## Y2MgSe4 (No. 227), H interstitial, under the most favorable growth conditions for the defect
r2SCAN+rVV10 with HSE06 band edges results
defect formation energy ΔH_D,q (q = +1, E_F = E_V): 0.39 eV
defect formation energy ΔH_D,q (q = -1, E_F = E_V): 3.17 eV